dissociation of adsorbed ScCl<sub>3</sub> into adsorbed ScCl<sub>2</sub> and Cl on CH<sub>3</sub>-precovered Al/Sc-terminated Al<sub>3</sub>Sc(111) (8.6 CH<sub>3</sub>/nm²), 1.16 nm² cell | rev-vdW-DF2 (remark: this method missed its lab check on clean surfaces' barriers; only an estimate, as no saddle converged; it binds differently on the clean surface) | change in apparent activation energy relative to the clean surface, both measured from the gas phase 2.49 eV
the reaction MoOCl4* → MoCl4* + O* on Mo(321) precovered with 5.4 Si per nm², 1.11 nm² cell | optB88-vdW//rev-vdW-DF2 (remark: the same calculation in rev-vdW-DF2 missed its lab check on clean surfaces' barriers; the barrier may be too high, as the path starts above the reactants' lowest state; the clean surface's value is doubtful; further bonds break past the saddle) | change in apparent activation energy relative to the clean surface, both measured from the gas phase 2.71 eV
dissociation of adsorbed SiH<sub>2</sub>I<sub>2</sub> into adsorbed SiH<sub>2</sub>I and I on the Co-covered, Si-terminated CoSi<sub>2</sub>(111) surface (5.4 Co nm⁻²), 1.12 nm² cell | optB88-vdW//rev-vdW-DF2 (remark: the same calculation in rev-vdW-DF2 missed its lab check on clean surfaces' barriers; the saddle has no imaginary mode on a rigid slab; the barrier may be too low, as DFT didn't follow the whole path; an earlier saddle may be higher; it binds differently on the clean surface) | change in apparent activation energy relative to the clean surface, both measured from the gas phase -2.56 eV
the reaction SiH3CH3* → SiH2CH3* + H* on Co/Si-terminated CoSi(100) precovered with 13.7 Si per nm², 1.17 nm² cell | rev-vdW-DF2 (remark: this method missed its lab check on clean surfaces' barriers; it binds differently on the clean surface) | change in apparent activation energy relative to the clean surface, both measured from the gas phase 1.29 eV
reaction H<sub>2</sub>* → 2 H* on Si-terminated tetragonal WSi<sub>2</sub>(112) precovered with 9.6 Cl per nm², 1.24 nm² cell | r2SCAN+rVV10//rev-vdW-DF2 (remark: the same calculation in rev-vdW-DF2 missed its lab check on clean surfaces' barriers; the barrier may be far too high, as the path may not begin at the reactant's lowest pose; the saddle has no imaginary mode on a rigid slab; the surface itself rearranges; counts from the reactant's rearranged layer; the search may have missed a lower arrangement of the layer; may include a further rebuilding of the surface; DFT didn't follow the whole path; it binds differently on the clean surface) | change in apparent activation energy relative to the clean surface, both measured from the gas phase 0.00 eV
dissociation of adsorbed MoO<sub>2</sub>Br<sub>2</sub> into adsorbed MoOBr<sub>2</sub> and O on the Cl-covered, Si-terminated Mo<sub>3</sub>Si(110) surface (7.4 Cl nm⁻²), 1.35 nm² cell | optB88-vdW//rev-vdW-DF2 (remark: the same calculation in rev-vdW-DF2 missed its lab check on clean surfaces' barriers; the saddle has no imaginary mode on a rigid slab; the layer rearranges into a higher form than its reference, and a lower one may exist; it binds differently on the clean surface) | change in apparent activation energy relative to the clean surface, both measured from the gas phase 1.99 eV
reaction Ru(chd)(CO)3* → Ru(chd)(CO)2* + CO* on Al-terminated RuAl(100) precovered with 14.9 Al per nm², 1.61 nm² cell, chd: 1,3-cyclohexadiene | RPBE//rev-vdW-DF2 (remark: the saddle has no imaginary mode on a rigid slab; the layer is metastable; it binds differently on the clean surface) | change in apparent activation energy relative to the clean surface, both measured from the gas phase 0.34 eV
the reaction Ru(EtCp)2* → Ru(cyclo[C(CH2CH3)CCHCHCH])(EtCp)* + H* on Ru(10-15) precovered with 5.9 CO per nm², 1.69 nm² cell | rev-vdW-DF2 (remark: this method missed its lab check on clean surfaces' barriers; the barrier may be too low, as DFT didn't follow the whole path) | change in apparent activation energy relative to the clean surface, both measured from the gas phase -0.24 eV
SiH<sub>3</sub>N(CH<sub>3</sub>)<sub>2</sub>* → SiH<sub>2</sub>N(CH<sub>3</sub>)<sub>2</sub>* + H* over Si-terminated NiSi<sub>2</sub>(111) in the presence of 7.8 CO per nm², 1.15 nm² cell | rev-vdW-DF2 (remark: this method missed its lab check on clean surfaces' barriers; the layer has a lower arrangement that the search missed; the layer is metastable; it binds differently on the clean surface) | change in apparent activation energy relative to the clean surface, both measured from the gas phase 0.80 eV
RuCl₂(CO)₃* → RuCl(CO)₃* + Cl* on a RuSi(110) slab (CsCl type, Ru/Si-terminated) with a preadsorbed I coverage of 4.1 nm⁻², A = 0.97 nm² | optB88-vdW//rev-vdW-DF2 (remark: the same calculation in rev-vdW-DF2 missed its lab check on clean surfaces' barriers; it binds differently on the clean surface) | change in apparent activation energy relative to the clean surface, both measured from the gas phase 1.68 eV
elementary step HCOOH* → COOH* + H* on Rh(211) precovered with 1.7 cyclopentadienyl groups per nm², 1.78 nm² cell | optB88-vdW//rev-vdW-DF2 (remark: the same calculation in rev-vdW-DF2 missed its lab check on clean surfaces' barriers; the barrier may be too high, as the path starts above the reactants' lowest state; the layer rearranges into a higher form than its reference, and a lower one may exist; the search may have missed a lower arrangement of the layer; the saddle is mainly another motion than the bond's breaking; the clean surface's cell may differ in width) | change in apparent activation energy relative to the clean surface, both measured from the gas phase 0.28 eV
reaction SiH3CH3* → SiH2CH3* + H* on Si-terminated PtSi(011) (axes b < a < c) precovered with 4.4 PF3 per nm², 1.58 nm² cell | optB88-vdW//rev-vdW-DF2 (remark: the same calculation in rev-vdW-DF2 missed its lab check on clean surfaces' barriers; the layer has a lower arrangement that the search missed; counts from the reactant's rearranged layer; the search may have missed a lower arrangement of the layer) | change in apparent activation energy relative to the clean surface, both measured from the gas phase 0.17 eV